Computed values

Calculations on an isolated sheet of 4H-SnS2 [P63mc, no. 186] (4 layers thick) with PBE+D3(BJ) yield an energy of cleavage of 0.33 J m-2.

With DFT-PBE, we obtain for the (11-20) surface of SnSi2Ge3 [P3m1, no. 156] (H-capped slab of thickness 4.1 Å) a CBM depth below vacuum of 2.94 eV.

With revPBE, we obtain for the (11-20) surface of FePt [R-3m, no. 166] (9.4-Å-thick slab) (remark: doubtful: it includes the strain energy of another functional's geometry) an E_surf of 1.71 J m-2.

Calculations on neutral Si on the Te site in ZrSiTe [P4/nmm, no. 129] (24-atom supercell, elemental reference states) with optB88-vdW (remark: doubtful: it includes the strain energy of another functional's geometry) yield a formation enthalpy of 0.99 eV.